{"compound": "w-AlN", "system": "Ta-on-Al substitution (TaAl), charge +1, spin 1/2, about Cs symmetry, nucleus: Al with 4 N at 1.87 to 1.91 Å, 3.03 Å from the atom with the most spin", "method": "DD-PBE0 on HSE06 geometries", "remark": "the isotropic part lacks core polarization", "a_iso(²⁷Al) [MHz]": 40.3, "axial part b of the aluminum-27 hyperfine interaction (A∥ = A_iso + 2b) [MHz]": 1.15}